Calculated properties

We ran HSE06 on r²SCAN geometries on an O atom (bonded to 1 In, 2 Ga and 1 Zn at 1.87 to 2.39 Å) in amorphous In-Ga-Zn oxide (In:Ga:Zn = 2:2:1) (defect-free, quenched sample 6) (remark: such values missed their lab check; a learned potential made the glass) and found that its ¹⁷O QCC (C_Q) is 3.90 MHz. We ran scalar-relativistic r²SCAN on an isolated system of one neutral chlorine atom and one neutral lanthanum atom (classical trajectories on the repulsive branch of the lowest potential curve found, La impinging on stationary Cl, laboratory impact energy) (remark: not checked against measurements) and found that its nuclear stopping cross section at 492 eV is 752 eV Å², its nuclear stopping cross section at 1476 eV is 1350 eV Å², its nuclear stopping cross section at 4918 eV is 2220 eV Å² and its nuclear stopping cross section at 14755 eV is 3250 eV Å². We ran r2SCAN meta-GGA on interstitial H in amorphous In-Zn oxide (In:Zn = 1:2) (charge +1, as a hydroxyl whose O is bonded to Zn at 2.03 Å, Zn at 2.05 Å, In at 2.26 Å, with the next O 2.29 Å from H) (remark: a learned potential made the glass; this method's wavenumbers just missed their lab check) and found that its harmonic O–H bond-stretching wavenumber is 3670 cm^-1, its O–H bond distance is 0.969 Å and its H Bader charge is 0.56 e. When the reaction tBuCOOH → C5H9O* + O* + H* (in which further bonds part too; tBuCOOH = pivalic acid) on pristine Mo(110) (1.12 nm² slab cell, gas phase at 10 Pa) is calculated with transition-state theory on r²SCAN+rVV10 (remark: this method missed its lab check on sticking probabilities; other bonds change too), the log kb (base 10, backward reaction, s⁻¹) at 250 °C is -16.4. When the gas-phase reaction Cu(acac)(NMe3) → Cu(acac) + NMe3 (acac: acetylacetonato) is calculated with a collision-limit estimate on PBE0-D3(BJ) (remark: not checked against measurements), the common logarithm of an upper bound on the high-pressure-limit rate constant in s⁻¹ at 200 °C is 5.1, the common logarithm of an upper bound on the high-pressure-limit rate constant in s⁻¹ at 300 °C is 7.4 and the common logarithm of an upper bound on the high-pressure-limit rate constant in s⁻¹ at 400 °C is 9.1. We ran RPBE on rescaled r²SCAN geometries on a free-standing 1.84 nm diameter [100] nanowire of RuAl in Pm-3m (60 atoms per repeat, as Al30Ru30, 300 K, current along the wire) (remark: not checked against measurements; functionals differ widely on its moments; the k-mesh may miscount a channel) and found that its ballistic quantum conductance at ΔEF = -0.2 eV is 37.5 G₀, its ballistic quantum conductance at ΔEF = -0.1 eV is 36.4 G₀, its ballistic quantum conductance at ΔEF = +0.1 eV is 33.0 G₀ and its ballistic quantum conductance at ΔEF = +0.2 eV is 32.1 G₀. When CsCl-type IrAl(110) with one adsorbed S atom per cell (101 Å² surface cell) is calculated with r²SCAN + Boltzmann transport (remark: this method missed its lab check on pure metals; a wider cell would probably scatter more), the fraction of drift momentum lost in surface scattering, 1 - p (0 if specular) is 0.329, the surface-scattering contribution to the resistivity–thickness product per surface, thick-film limit, averaged over current directions is 14.30 μΩ cm nm, the resistivity increase due to surface scattering times film thickness, per surface, for thick films carrying current along [001] is 7.12 μΩ cm nm, the resistivity increase due to surface scattering times film thickness, per surface, for thick films carrying current along [1-10] is 21.25 μΩ cm nm, the σ_diff per defect is 8.2 Å² and the Δ(ρt)/nd with nd in nm⁻² (clean surface as reference) is 3.55 μΩ cm nm. When an isolated system of one neutral carbon atom and one neutral silver atom (lowest electronic state found, relative to the separated-atom limit) is calculated with scalar-relativistic CCSD(T) (remark: not checked against measurements), the E_int at R = 1 Å is 37.56 eV, the E_int at R = 1.1 Å is 22.64 eV, the E_int at R = 1.2 Å is 13.42 eV, the E_int at R = 1.3 Å is 7.579 eV, the E_int at R = 1.4 Å is 3.882 eV and the E_int at R = 1.5 Å is 1.535 eV. When the etch step (*O)4Si + HF(g) + NH3(g) → (*O)3SiF + *OH + NH3(g) (HF breaking the Si-O back bond, with NH3 as the proton's relay) on bare α-quartz SiO2(0001), closed by siloxane bridges (in-plane cell area of 1.44 nm²) is calculated with HSE06-D3(BJ)//r²SCAN+rVV10 (remark: one edge is a state of the slab's back), the calculated band gap of the thin slab before the reaction step, including surface states is 7.71 eV, the energy of the highest occupied state of the initial slab, referenced to vacuum is -9.71 eV and the energy of the lowest unoccupied state of the initial slab, referenced to vacuum is -2.00 eV. We ran r2SCAN meta-GGA on V2GaC MAX phase (remark: not checked against measurements) and found that its ballistic-limit conductance per cross-sectional area, current crossing the (0001) plane is 0.441 ×10¹⁵ S/m², its ballistic-limit conductance per cross-sectional area, current crossing the (10-10) plane is 0.701 ×10¹⁵ S/m², its ballistic-limit conductance per cross-sectional area, current crossing the (11-20) plane is 0.698 ×10¹⁵ S/m², its ballistic-limit conductance per cross-sectional area, current crossing the (10-11) plane is 0.699 ×10¹⁵ S/m² and its orientation-averaged ballistic conductance per unit area is 0.636 ×10¹⁵ S/m². We ran r²SCAN with HSE06 band edges on Zr on In's site in wurtzite InN in P63mc (with chemical potentials relative to the elements of -3.96 eV for Zr and 0 eV for In) (remark: an unsure finite-size correction; not checked against measurements) and found that its defect formation energy at the valence band maximum (q = +1) is -1.25 eV and its formation energy for EF in the middle of the band gap is -0.92 eV. We ran optB88-vdW//rev-vdW-DF2 on the surface reaction RhCl(CO)2(ads) + SiH3(ads) → Rh(CO)2(ads) + SiH3Cl(ads) on the Si-terminated (011) surface of MnP-type RhSi (lattice parameters b < a < c) (remark: the same calculation in rev-vdW-DF2 missed its lab check; further bonds break past the saddle) and found that its activation barrier with respect to the separately adsorbed reactants is 0.92 eV.